Crystal & Space group & Theory & Remark & Energy of formation [eV per atom] \\
\hline
Li2TlBiI4Br2 & P1 & PBEsol & - & -1.0 \\
InGa3Ge4O14 & R-3m & rev-vdW-DF2 & doubtful: it includes the strain energy of another functional's geometry & -1.7 \\
BaNiZn & P-6m2 & r²SCAN & - & -0.1 \\
Ca4Te3O & Pm-3m & LDA & doubtful: it includes the strain energy of another functional's geometry & -1.6 \\
Ca2Au2PSb & P3m1 & MS2 & doubtful: it includes the strain energy of another functional's geometry & -0.8 \\
NbNi2Zn3 & P4/mmm & AM05 & - & -0.2 \\
Ru3PtNi2 & P3m1 & BEEF-vdW & - & 0.1 \\
InBP2 & Pmc21 & PBEsol & - & 0.0 \\